Calculated properties

We ran sX-LDA on the (001) surface of BaTeO4 in P21/c (20.3 Å film) and found that its computed smallest direct gap is 4.062 eV.
We ran DFT-LDA on a Ni dopant on an Al site in khatyrkite (Al₂Cu) (6.25% Ni) and found that its density of states within about 0.4 eV of the Fermi level is 0.348 states/eV per atom.
We ran MGGAC on CsGaP in Immm and found that its computed smallest direct gap is 1.066 eV.
When a neutral Ca vacancy defect in CaFe₂SiP in No. 107 (25-atom cell, from the pure elements) is calculated with DFT (PBEsol), the formation energy is 3.71 eV.
When the (010) surface of RuNiCu in Imm2 (3.6 Å film) is calculated with DFT (PBEsol), the mean distance to the nearest neighbour is 2.450 Å, the distance between the film's outermost nuclei is 2.090 Å and the shortest distance between two atoms is 2.429 Å.
When Ag₄TeO₅ in No. 87 is calculated with HSE06 hybrid DFT, the computed smallest direct gap is 1.009 eV.
We ran HISS on a (10-11)-cut slab of yttrium disilicide (about 8 Å thick) (remark: doubtful) and found that its density of states within about 0.2 eV of the Fermi level is 0.259 states/eV per atom.
When an Al dopant on a Sn site (site 1 of 2) in ZrSn₃Se₈ in No. 10 (1 in 9) is calculated with DFT-LDA, the substitution energy is -0.78 eV.
When Ta₅Nb in No. 166 is calculated with HISS, the volume is 18.4 Å³/atom.
When La₈Ge₅Sn in No. 82 is calculated with HSE06 hybrid DFT, the density of states within about 0.4 eV of the Fermi level is 0.313 states/eV per atom.
When neutral Si on the Cu site (site 3 of 5) in pentacopper silicide in No. 8 (36-atom cell, Cu-rich) is calculated with DFT (PBEsol), the formation energy is 0.33 eV.
When the FeIr₂ (001) surface in No. 12 (12.1 Å film) is calculated with r²SCAN+rVV10 (remark: not the ground state; doubtful: it includes the strain energy of another functional's geometry), the surface energy is 3.23 J/m2.